FeMn4CuS8 (No. 216); MACE-MPA-0 (machine-learned potential); cell volume per atom: 16.2 Å³ per atom